r2SCAN+U run on Rb₃Ce(PO₄)₂ [P3̄m1] finished: electron density-of-states effective mass = 16 m₀, effective density of states in the conduction band at 300 K = 1.6e+21 cm⁻³, separation between the lowest conduction band and the next one of the same spin = 0.00 eV, absolute energy difference between the majority- and minority-spin conduction band edges = 0.80 eV, hole density-of-states effective mass = 28 m₀, valence band effective density of states N_v at 300 K = 3.7e+21 cm⁻³
DFT-r2SCAN run on lanthanum yttrium rhodium silicide (LaYRh₄Si₄) [P4/mmm] finished: elastic constant C11 = 255 GPa, elastic constant C12 = 119 GPa, elastic constant C13 = 92.0 GPa, elastic constant C33 = 184 GPa, elastic constant C44 = 98.4 GPa, elastic constant C66 = 128 GPa